DFT results

| crystal | space group | case | method | remark | formation enthalpy [eV] |
|---|---|---|---|---|---|
| BaGe6 | P21/m | neutral B interstitial, 28-atom cell, Ba-rich | PBEsol | - | 1.94 |
| SnGe3Te4 | Pm | neutral H interstitial, 32-atom cell, from the pure elements | r2SCAN+SOC | doubtful: it includes the strain energy of another functional's geometry | 1.07 |
| CsNaPtAs$_{2}$ | C2/c | neutral Cs vacancy (VCs), 30-atom simulation cell, with respect to the elemental phases | PET-OMat-S (machine-learned potential) | - | 1.15 |
| TiNb$_{2}$Ga$_{4}$ | I4/mmm | neutral Ga vacancy (VGa), 28-atom simulation cell, with respect to the elemental phases | r2SCAN+SOC | - | 2.60 |
| BaVO$_{2}$H | P4/mmm | neutral O self-interstitial ($\mathrm{O_{i}}$), 30-atom simulation cell, with respect to the elemental phases | r2SCAN+D3(BJ)-ATM | - | -2.90 |
| BiSeBr | - | neutral Bi antisite on the Br site (BiBr) in a sheet, 36-atom simulation cell, with respect to the elemental phases | r2SCAN+rVV10 | doubtful: it includes the strain energy of another functional's geometry | 3.10 |
| Y4Pd3Ge | Pmm2 | neutral Pd vacancy (site 2 of 3), 32-atom cell, from the pure elements | PBEsol | - | 2.08 |
| LiRuO3 | C2/m | neutral O vacancy (site 2 of 2), 30-atom cell, from the pure elements | optB88-vdW | doubtful: it includes the strain energy of another functional's geometry | 2.79 |
| Na2AuSn3 | P63/mmc | neutral Au-on-Na antisite (6-fold site), 24-atom cell, from the pure elements | PBEsol+D3 | doubtful: it includes the strain energy of another functional's geometry | 1.38 |
| CsKCd2P2 | P-3m1 | neutral Cs-on-K antisite, 24-atom cell, from the pure elements | MACE-MPA-0 (machine-learned potential) | - | 0.33 |
| La$_{2}$Zn$_{3}$GaGe$_{4}$ | P$\bar{4}$m2 | neutral La vacancy (VLa), 30-atom simulation cell, with respect to the elemental phases | PET-OMAD-S (machine-learned potential) | doubtful: it relaxed to a cell whose proportions differ from the given one's by over 8% | 2.46 |
| HgZn$_{2}$S$_{2}$Se | R3m | neutral S vacancy (VS) (next to 1 Hg and 3 Zn), 24-atom simulation cell, with respect to the elemental phases | PBEsol | - | 2.15 |
| SrLaRh$_{2}$N$_{2}$ | P$\bar{4}$m2 | neutral N self-interstitial ($\mathrm{N_{i}}$), 24-atom simulation cell, with respect to the elemental phases | LDA | doubtful: it includes the strain energy of another functional's geometry | 0.42 |
| BaMg$_{3}$La$_{2}$ | P4/mmm | neutral La vacancy (VLa), 24-atom simulation cell, with respect to the elemental phases | r2SCAN | - | 1.70 |
| AlB3P2As2 | P3m1 | neutral As vacancy (3-fold site), 32-atom cell, from the pure elements | MACE-MPA-0 (machine-learned potential) | - | 1.07 |
| In$_{6}$N$_{5}$As | P31m | neutral As self-interstitial ($\mathrm{As_{i}}$), 36-atom simulation cell, with respect to the elemental phases | LDA | doubtful: it includes the strain energy of another functional's geometry | 2.87 |
| SnGe$_{2}$SSe$_{2}$ | P3m1 | neutral Sn antisite on the S site (SnS) (next to 3 Ge and 3 Sn), 36-atom simulation cell, with respect to the elemental phases | MACE-MPA-0 (machine-learned potential) | - | 1.45 |
| Ba$_{4}$Ni | Fdd2 | neutral interstitial H ($\mathrm{H_{i}}$), Ni-rich limit, 30-atom supercell | HSE06 | doubtful: it includes the strain energy of another functional's geometry | -0.57 |
| Li$_{2}$MgSi | F$\bar{4}$3m | neutral Mg vacancy (VMg), 64-atom simulation cell, with respect to the elemental phases | PET-OMat-S (machine-learned potential) | - | -0.73 |
| Y$_{4}$AsPSe$_{2}$ | P2/m | neutral Y vacancy (VY) (next to 1 As, 2 P and 3 Se), 32-atom simulation cell, with respect to the elemental phases | HSE06 | doubtful: it includes the strain energy of another functional's geometry | 2.83 |
| BaSb | P$\bar{6}$2m | neutral Sb vacancy (VSb) (site 1 of 2), Ba-rich limit, 36-atom supercell | r2SCAN | doubtful | -0.67 |
| Sr3Pd3Si | P-1 | neutral Sr vacancy (next to 6 Pd and 2 Si), 28-atom cell, from the pure elements | PBEsol | - | 2.40 |
| Hf$_{8}$CN$_{7}$ | P2/m | neutral N vacancy (VN) (site 1 of 5), 32-atom simulation cell, with respect to the elemental phases | PBEsol | - | 3.35 |
| Au$_{7}$Cu$_{2}$ | P$\bar{6}$2m | neutral Cu vacancy (VCu), Au-rich limit, 27-atom supercell | PBEsol | - | 0.59 |
| Hf$_{2}$Zr$_{5}$C$_{3}$N$_{4}$ | Cm | neutral C antisite on the N site (CN) (site 3 of 4), 42-atom simulation cell, with respect to the elemental phases | r2SCAN+D3(BJ)+SOC | doubtful: it includes the strain energy of another functional's geometry | 1.49 |
| Sn$_{7}$Si$_{5}$ | Pm | neutral Sn antisite on the Si site (SnSi) (site 4 of 5), Si-rich limit, 24-atom supercell | TM | doubtful: it includes the strain energy of another functional's geometry | -0.47 |
| Y$_{3}$Sc$_{2}$GaN$_{6}$ | Cm | neutral Sc antisite on the Y site (ScY) (site 3 of 3), 36-atom simulation cell, with respect to the elemental phases | r2SCAN+rVV10 | - | -0.33 |
| La$_{2}$Co$_{3}$NiSi$_{4}$ | P$\bar{4}$m2 | neutral Co vacancy (VCo) (site 3 of 3), 30-atom simulation cell, with respect to the elemental phases | BEEF-vdW | doubtful: it includes the strain energy of another functional's geometry | 1.58 |
| RbTbZnTe$_{3}$ | Cmcm | neutral Zn vacancy (VZn), 36-atom simulation cell, with respect to the elemental phases | PBEsol | not the ground state | 2.04 |
| Ta$_{3}$Pd | Pm$\bar{3}$n | neutral Pd antisite on the Ta site (PdTa), Pd-rich limit, 32-atom supercell | OFR2 | doubtful: it includes the strain energy of another functional's geometry | -0.20 |
| Sc$_{4}$ZrAg$_{3}$ | P4/mmm | neutral Ag vacancy (VAg) (14-fold site), 32-atom simulation cell, with respect to the elemental phases | OFR2 | doubtful: it includes the strain energy of another functional's geometry | 1.50 |
| Zn4S2SeTe | P-4m2 | neutral Se-on-Te antisite, 32-atom cell, from the pure elements | LDA | doubtful: it includes the strain energy of another functional's geometry | -0.45 |